DFT results

Formula; Symmetry; System; Functional; Result; experimental value
Ni2AgIn; P-6m2; -; MACE-MPA-0 (machine-learned potential); softest optical mode frequency at q = 0 (negative if unstable) 41.85 1/cm; -
matlockite (PbFCl); P4/nmm; 2 GPa; DFT (PBEsol); "softest optical mode frequency at q = 0 (negative if unstable) 51.59 1/cm; average electronic part of the relative permittivity 4.892; directionally averaged long-wavelength refractive index 2.212; double refraction (n_e − n_o) -0.135"; PbFCl (matlockite, P4/nmm) at ambient pressure: refractive index 2.1 (at 589 nm)
potassium lanthanum hafnium oxide (KLaHf2O6); P4/mmm; 3 GPa; PBEsol+D3(BJ)-ATM; softest optical mode frequency at q = 0 (negative if unstable) -42.40 1/cm; -
NaSr2SiI; P4mm; -1% uniaxial strain along [001]; DFT (PBEsol); softest optical mode frequency at q = 0 (negative if unstable) 41.63 1/cm; -
Cd2Hg3Se3Te2; R3m; -; MACE-MPA-0 (machine-learned potential); softest optical mode frequency at q = 0 (negative if unstable) 17.97 1/cm; -
Hf3NbO8; P4/mmm; -; DFT (PBE); softest optical mode frequency at q = 0 (negative if unstable) -222.1 1/cm; -
Ge3Si; P3m1; -; GFN1-xTB (tight binding); softest optical mode frequency at q = 0 (negative if unstable) 55.15 1/cm; -
potassium lanthanum titanium oxide (KLaTi2O6); I-42m; -; DFT (PBEsol); "softest optical mode frequency at q = 0 (negative if unstable) -45.96 1/cm; average electronic part of the relative permittivity 6.695; directionally averaged long-wavelength refractive index 2.587"; -
tin germanide (SnGe7); P-43m; -; DFT (PBEsol); softest optical mode frequency at q = 0 (negative if unstable) 59.40 1/cm; -
indium scandium nitride (In5ScN6); Pmm2; -; GFN1-xTB (tight binding); softest optical mode frequency at q = 0 (negative if unstable) 32.02 1/cm; -
calcium molybdenum iron silicide (Ca2MoFeSi2); P-4m2; -; SevenNet-0 (machine-learned potential); softest optical mode frequency at q = 0 (negative if unstable) 117.4 1/cm; -
RuNi intermetallic; P4/mmm; -; DFT (LDA); softest optical mode frequency at q = 0 (negative if unstable) 183.4 1/cm; -
copper zinc oxide (CuZnO2); P3m1; -; DFT (PBEsol); softest optical mode frequency at q = 0 (negative if unstable) 81.36 1/cm; -
lutetium scandium aluminum oxide (Lu2ScAlO6); P-6m2; -; DFT (PBEsol); softest optical mode frequency at q = 0 (negative if unstable) 72.51 1/cm; -
nickel mercury oxide (Ni3HgO4); Pm-3n; -; DFT (PBE); softest optical mode frequency at q = 0 (negative if unstable) 105.5 1/cm; -
Ni3Cu3In2 intermetallic; R-3m; -; MACE-MPA-0 (machine-learned potential); softest optical mode frequency at q = 0 (negative if unstable) 52.74 1/cm; -
CdZnSeTe; R3m; +1.5% strain along [1-100], no Poisson relaxation; Stillinger-Weber (force field); softest optical mode frequency at q = 0 (negative if unstable) 68.51 1/cm; -
rhombohedral CrI3; -; -; rVV10; softest optical mode frequency at q = 0 (negative if unstable) 52.90 1/cm; -
TiSiO4; F-43m; -; DFT (PBE); "softest optical mode frequency at q = 0 (negative if unstable) 21.37 1/cm; average electronic part of the relative permittivity 2.600; directionally averaged long-wavelength refractive index 1.612; double refraction (n_e − n_o) 0.000"; -
calcium lanthanum titanium oxide (CaLa2TiO6); R-3; -; DFT (PBE); "softest optical mode frequency at q = 0 (negative if unstable) 47.38 1/cm; average electronic part of the relative permittivity 5.090; directionally averaged long-wavelength refractive index 2.256; double refraction (n_e − n_o) -0.040"; -
BaSeS; Cc; -; PBE+D3(BJ); softest optical mode frequency at q = 0 (negative if unstable) 54.51 1/cm; -
Li2ZnCdP2; P-4m2; +1% uniaxial strain along [100]; CHGNet 0.3.0 (machine-learned potential); softest optical mode frequency at q = 0 (negative if unstable) 62.82 1/cm; -
Cu3Se2; P4mm; -; WC; softest optical mode frequency at q = 0 (negative if unstable) 85.62 1/cm; -
titanium vanadium tantalum carbide (Ti2VTa2C5); R-3m; -; DFT (PBEsol); softest optical mode frequency at q = 0 (negative if unstable) 102.1 1/cm; -
InAlPSb; R3m; +2% strain along [11-20], no Poisson relaxation; MACE-MPA-0+D3(BJ) (machine-learned potential); softest optical mode frequency at q = 0 (negative if unstable) 49.16 1/cm; -
Na4Cd2CS2; P4/mmm; -; DFT (PBE); softest optical mode frequency at q = 0 (negative if unstable) 33.20 1/cm; -
CsRbCuInCl6; F-43m; -; PET-MAD-S 1.6 (machine-learned potential); softest optical mode frequency at q = 0 (negative if unstable) 41.19 1/cm; -
half-Heusler ScAuSn; -; +3% strain along [001], no Poisson relaxation; DFT (r2SCAN); softest optical mode frequency at q = 0 (negative if unstable) 140.5 1/cm; -
MgSiNSb; P3m1; +1% uniaxial strain parallel to [0001]; DFT (PBEsol); softest optical mode frequency at q = 0 (negative if unstable) 108.4 1/cm; -
Ge2SSe3; C2; -; DFT (r2SCAN); "softest optical mode frequency at q = 0 (negative if unstable) 57.89 1/cm; average electronic part of the relative permittivity 6.217; directionally averaged long-wavelength refractive index 2.493"; -
Ti2CO2; I-4m2; +3% uniaxial strain parallel to [100]; DFT (PBEsol); softest optical mode frequency at q = 0 (negative if unstable) 156.0 1/cm; -
alpha-Al2S3; -; +1% equibiaxial strain in (0001); DFT (PBE); "softest optical mode frequency at q = 0 (negative if unstable) 58.17 1/cm; average electronic part of the relative permittivity 4.851"; -